Compound	System	Theory	Remark	Band position (harmonic approximation) [1/cm]
SiO2(101) (α-cristobalite, 4.9 single silanols/nm²)	band of the O-H stretch of weakly hydrogen-bonded OH bonded to Si (one mode per cell) at the reacting site before the step Zn-O-H* + Hf(NMe2)4 → Zn-O-Hf(NMe2)3* + HNMe2 (earlier: ZnMe2 binds at O-H and loses Me as CH4, then H2O replaces the grafted group's Me with OH, releasing CH4), cell area 1.6 nm²	rev-vdW-DF2	such values missed their lab check in r2SCAN+rVV10	3548